Computed values

hexagonal Ba2AgAsSe (P63/mmc) by r2SCAN+rVV10 => calculated density 5.80 g/cm3, energy above the convex hull of competing phases 3 meV atom⁻¹, cohesive energy Ec 4.20 eV per atom
orthorhombic Hf4AlN2 (Cmcm) by DFT (r2SCAN) => E_f -1.23 eV per atom
Ho2Hf2O7 (Fd-3m) by DFT (r2SCAN) => self-trapping energy EST of a hole 0.60 eV, self-trapped hole level depth 1.86 eV
orthorhombic ordered Cd0.5Zn0.5S (Pna21) by hybrid DFT (HSE06) => calculated minimum direct band gap 2.73 eV, calculated band gap with SOC 2.71 eV
(12-32)-oriented rhombohedral BTO surface by DFT (r2SCAN) => specific surface energy 1.06 J/m2
tetragonal PrNiGe3 (I4mm) by DFT (LDA) (remark: 4f moments left out) => net magnetic moment μ 0.00 Bohr magnetons per atom
monoclinic Ag2Hg2SiSe3S2 (C2) by DFT (r2SCAN) => net magnetic moment μ 0.00 Bohr magnetons per atom
tetragonal ZnS (zinc sulphide) (P42/mnm) by DFT (r2SCAN) => calculated E_gap 2.85 eV [experimental value: ZnS (phase not stated): band gap = 3.54 eV (bulk)]
(01-13)-oriented trigonal Pt3Ga2Si4 surface (P-3m1) by DFT (r2SCAN) => work function φ 4.95 eV
monoclinic AgHfF7 (P21) by hybrid DFT (HSE06) => calculated minimum direct band gap 2.87 eV, calculated band gap with SOC 2.80 eV, calculated density 5.54 g/cm3, energy above the convex hull of competing phases 94 meV atom⁻¹
NaBa2SrCaB3N6 (C2/m) by hybrid DFT (HSE06) => average volume per atom 16.1 Å³ per atom
triclinic Nb2Mo2Co3NiSi4 (P1) by DFT (r2SCAN) => incompressibility 249 GPa